First-principles data

| crystal | symmetry | system | theory | remark | result |
|---|---|---|---|---|---|
| monoclinic HfO2 | P2_1/c | interstitial nitrogen atom paired with an interstitial hydrogen atom, charge +1, spin 1/2, about C1 symmetry, nucleus: O with 3 Hf at 2.05 to 2.16 Å, 2.4 Å from the atom with the most spin | r2SCAN on HSE06 geometries | this charge is never the stable one; in a test radical the isotropic part was over 25% off the all-electron value | isotropic ¹⁷O hyperfine coupling a -26.6 MHz; axial ¹⁷O hyperfine coupling b (A∥ = a + 2b) -17.7 MHz |
| α-quartz SiO2 | P3_221 | interstitial lithium atom, charge 0, spin 1/2, about C1 symmetry, nucleus: O with 2 Si at 1.60 to 1.76 Å and 1 Li at 1.82 Å, 1.76 Å from the atom with the most spin | DD-PBE0 on HSE06 geometries | this charge is never the stable one; its structure isn't quite that of the measured centre | isotropic ¹⁷O hyperfine coupling a -177 MHz; axial ¹⁷O hyperfine coupling b (A∥ = a + 2b) -14.6 MHz; quadrupole coupling eQVzz/h of ¹⁷O -4.57 MHz; net spin on the atom (in its Voronoi cell) 0.124 electrons |